Within DFT (PBE), yttrium scandium gallium nitride (YScGaN3) (space group P3m1, no. 156) is found to have a conduction-band effective mass of 0.37 m0.
Within PBE+D3(BJ), 3R-MoSSe (-1% uniaxial strain along [11-20]) (remark: doubtful) is found to have a conduction-band effective mass of 0.58 m0.